compound	symmetry	theory	result
Ag₂BeSnTe₄	No. 121	r2SCAN+rVV10	mass per unit volume 5.95 g cm⁻³; ΔE vs. competing phases 59 meV atom⁻¹; crystal binding energy relative to isolated atoms 3.14 eV per atom
Mn₅Co₃	No. 123	r2SCAN meta-GGA	mass per unit volume 7.65 g cm⁻³; ΔE vs. competing phases 27 meV atom⁻¹; crystal binding energy relative to isolated atoms 3.98 eV per atom; total density of states (TDOS) at EF 0.55 per eV per atom